Computed values

Crystal, Symmetry, Functional, Shear modulus [GPa], Young's modulus [GPa]
Cu2CdP8, P1, r2SCAN+rVV10, 41, 105